Within HSE06 hybrid DFT, KVF₃ in Pm3̄m (fixed KMgF₃ cell) is found to have a magnetic moment of 0.60 μB/atom. Within GGA-PBEsol, NiRhAl₂ in P4/mmm (fixed TiRhAl₂ cell) is found to have a magnetic moment of 0.00 μB/atom.